antifluorite Mg<sub>2</sub>C, Se-for-Mg substitution, doped with 2.5% selenium / HSE06 / avg. dopant–NN distance (4 neighbors) 2.348 angstrom / ΔV<sub>atom</sub>/V<sub>atom</sub> 1.910 %
Zr3N2 (R3m), neutral N vacancy (site 2 of 2), 35-atom cell, N-rich / r2SCAN / formation energy E<sub>f</sub> 3.25 eV
cubic Al1 Ir1 Ru1 Zr1 (F-43m), neutral Zr-site vacancy, calculated in a cell of 32 atoms / r2SCAN / average nearest-neighbor outward relaxation at the defect site -0.059 angstrom / maximum atomic displacement in the host lattice 0.098 angstrom
triclinic Ca5 Pt2 (P-1) / r2SCAN / lattice constant a 6.668 angstrom / b 7.616 angstrom / unit cell dimension c 8.731 angstrom
monoclinic N3 O2 Zr8 (C2/m) / SevenNet-l3i5 (machine-learned potential) / atomic volume 14.7 A^3/atom
B-type Sc<sub>2</sub>O<sub>3</sub>, Fe-for-Sc substitution (site 3 of 3), 1/12 substitution / r2SCAN+rVV10 / total spin magnetic moment of the cell 5 μB / largest local spin magnetic moment μ<sub>spin</sub> 3.970 μB
rhombohedral P1 Si1 (R3m), freestanding sheet, thickness 1 layer / HSE06+D3 / E<sub>vac</sub> − E<sub>CBM</sub> 4.30 eV
hexagonal Ir3 La1 Pt2 (P6/mmm), K-for-La substitution, 1/6 substitution / r2SCAN (remark: doubtful) / substitution energy 4.75 eV
monoclinic Ge1 Se2 Te3 Y6 (C2/m) / HSE06 (remark: doubtful: it includes the strain energy of another functional's geometry) / E<sub>f</sub> -1.70 eV/atom
monoclinic B1 Br3 Cl2 Sc4 (C2/m) / r2SCAN / atomic volume 22.7 A^3/atom
tetragonal B1 Mg3 N3 (P4/mmm), In-for-Mg substitution (4-fold site), 1/24 substitution / PBEsol / substitution energy 2.29 eV
triclinic Hf3 S3 Se5 Zr1 (P1), I-for-Se substitution (site 1 of 5), 1/10 substitution / LDA (remark: doubtful) / total spin magnetic moment of the cell 0.001 μB / largest local spin magnetic moment μ<sub>spin</sub> 0.000 μB
tetragonal Ba5 Ga1 Zn4 (P4/mmm), (101) slab, 11.7 Å thin film / r2SCAN / E<sub>vac</sub> − E<sub>F</sub> 2.77 eV
monoclinic Ag5 Al7 (Pm), Cd-for-Ag substitution (site 1 of 4), 1/10 substitution / PBEsol / density of states within about 0.4 eV of the Fermi energy 0.306 states/eV per atom
rhombohedral Br2 Li4 N1 Na1 (R-3m) / HSE06 / calculated band gap E<sub>g</sub> 2.53 eV
monoclinic Fe1 Ga2 Y8 (C2/m), (110) slab, 9.5 Å thin film / MS0 / density of states within about 0.2 eV of the Fermi energy 1.108 states/eV per atom
orthorhombic Cs1 H4 Pd2 Rb3 (Amm2) / HSE06 / bulk elastic modulus 14 GPa
orthorhombic As2 Cr1 Mo1 (Pmc2<sub>1</sub>) / r2SCAN+rVV10 / density of states within about 0.2 eV of the Fermi energy 0.706 states/eV per atom
trigonal S1 Se2 Sr3 (P-3m1), (11-20) slab, 4.3 Å thin film / HISS / valence band maximum below the vacuum level 5.46 eV
tetragonal CaWO<sub>4</sub>, Sc-for-W substitution, 1/8 substitution / LDA / total spin magnetic moment of the cell 3 μB / largest local spin magnetic moment μ<sub>spin</sub> 0.485 μB
trigonal Cu5 In4 Ni3 (P-3m1), (10-10) slab, 7.4 Å thin film / r2SCAN / surface formation energy 1.22 J/m2
orthorhombic ordered Ta<sub>3</sub>Te<sub>1.5</sub>S<sub>0.5</sub> (Amm2) / r2SCAN+D3(BJ) / atomic volume 21.4 A^3/atom
cubic B12 Zr1 (Fm-3m), (001) slab, 11.0 Å thin film / MVS / density of states within about 0.2 eV of the Fermi energy 0.152 states/eV per atom
wurtz-stannite Ag<sub>2</sub>CdSnS<sub>4</sub> / revM06 / calculated maximum gap around the Fermi energy 2.909 eV / calculated E<sub>LUMO</sub> − E<sub>HOMO</sub> 2.909 eV